ordered BaI₁.₅Br₀.₅ [P-4m2] | PET-OMat-S+D3(BJ) (machine-learned potential) | E_f: -2.20 eV per atom
MgCaPt₂Al₂ [P-3m1] | rev-vdW-DF2 (remark: doubtful: it includes the strain energy of another functional's geometry) | E_f: -0.86 eV per atom
MgRhZn [I4mm] | DFT-r2SCAN | E_f: -0.43 eV per atom
HfTi₂ZrN₄ [P3m1] | mBEEF | E_f: -1.71 eV per atom
In₃Ga₂AsBi₄ [R3m] | OFR2 (remark: doubtful: it includes the strain energy of another functional's geometry) | E_f: -0.04 eV per atom
Ni2Te [P63/mmc] | DFT-PBEsol | E_f: 0.02 eV per atom
WHfMoO₆ [P312] | DFT (LDA) (remark: doubtful) | E_f: -2.69 eV per atom
SrMg₅Sb₄ [P-3m1] | DFT-PBEsol | E_f: -0.56 eV per atom
CoWF6 [R-3] | DFT-PBEsol | E_f: -2.10 eV per atom
Sn₂CuO₂Cl₂ [C2/m] | DFT-r2SCAN (remark: doubtful: it includes the strain energy of another functional's geometry) | E_f: -1.12 eV per atom
AlSn₃C₃N [Pm] | SevenNet-0 (machine-learned potential) | E_f: 0.39 eV per atom
MgLaCuP2 [P3m1] | DFT (LDA) | E_f: -0.93 eV per atom
Ni₃O₄ [Cmmm] | DFT-r2SCAN (remark: not the ground state; doubtful) | E_f: -0.85 eV per atom
MnSe2 [P63/mmc] | optB88-vdW (remark: not the ground state; doubtful) | E_f: -0.35 eV per atom; vs measured: MnSe2 (Pa-3): formation enthalpy -180.5 kJ/mol (single crystal, 298.15 K, recalculated from 630-760 K with estimated heat capacity, emf)
In3AlP4 [R3m] | PET-OMAD-S (machine-learned potential) | E_f: -0.28 eV per atom
CsRbSb₂F₈ [C2] | SevenNet-l3i5+D3(BJ) (machine-learned potential) (remark: doubtful: it relaxed to a cell whose proportions differ from the given one's by over 8%) | E_f: -2.64 eV per atom